melt-quenched amorphous InGaZnO$_{4}$ (quench rate 270 K/ps), O atom (bonded to 2 In, 1 Ga and 1 Zn; 3.55 Å from the defect) at interstitial H (charge +1; as a hydroxyl; nearest metals Zn at 2.5 Å, In at 2.8 Å, In at 2.8 Å, Ga at 3.0 Å and In at 3.1 Å); HSE06 on r2SCAN geometries (remark: such values missed their lab check; a learned potential made the glass); ¹⁷O quadrupole coupling constant (C_Q) 3.41 MHz